We ran PBEsol on SrYAgSSe2 (space group Cmcm) and found that its lowest optical phonon at the zone centre (negative if imaginary) is 55.10 cm⁻¹.
When Sc3RhNi2Sn3 (space group P-62m) is calculated with PBEsol, the lowest optical phonon at the zone centre (negative if imaginary) is 87.21 cm⁻¹.
When MgZr2Ti (space group P4/mmm) is calculated with EAM (force field), the lowest optical phonon at the zone centre (negative if imaginary) is 92.38 cm⁻¹.
We ran PBEsol on ordered Ta0.5Nb0.5W (space group Fm-3m) and found that its lowest optical phonon at the zone centre (negative if imaginary) is 160.8 cm⁻¹.
We ran PET-MAD-S 1.6 (machine-learned potential) on CsPtF6 (space group R-3m) and found that its lowest optical phonon at the zone centre (negative if imaginary) is -34.45 cm⁻¹.
When Ba2SeH2 (space group P-3m1) is calculated with PBEsol, the lowest optical phonon at the zone centre (negative if imaginary) is 71.57 cm⁻¹.
When AlNbO4 (space group C2/c) is calculated with SevenNet-0 (machine-learned potential), the lowest optical phonon at the zone centre (negative if imaginary) is 149.6 cm⁻¹.
When ordered Hf0.5Ti0.5S2 (space group P2_1) is calculated with PBEsol, the lowest optical phonon at the zone centre (negative if imaginary) is 79.57 cm⁻¹.